According to GFN1-xTB (tight binding), Ge7Si5 (P3m1) (remark: doubtful: the gap is so narrow that the bands may be crossed or inverted) has a computed minimum direct energy gap of 0.224 eV.
According to PBE0@PBE, NaSbF$_6$ (Fm-3m) (+0.8% [110] uniaxial strain) has a computed minimum direct energy gap of 8.215 eV.
According to DFT (PBE), β-Ag$_3$VO$_4$ has a computed minimum direct energy gap of 0.812 eV.
According to HSE06 hybrid DFT, MgGeTi2O6 (R3) has a computed minimum direct energy gap of 2.954 eV.
At the PBE0@PBE level, YAl3N4 (Cm) shows a computed minimum direct energy gap of 4.785 eV.
According to DFT (PBE), Ge$_2$N$_2$O (Cmc2$_1$) has a computed minimum direct energy gap of 2.686 eV.
According to GLLB-SC, Hf$_3$SiO$_8$ (C2/m) has a computed minimum direct energy gap of 5.542 eV.
At the HSE06 hybrid DFT level, defect chalcopyrite CdGa$_2$Se$_4$ (+1.5% (001) biaxial strain) shows a computed minimum direct energy gap of 2.392 eV. Measurements on unstrained CdGa2Se4 (I-4) find a smallest direct gap of 2.43 eV (direct, optical absorption).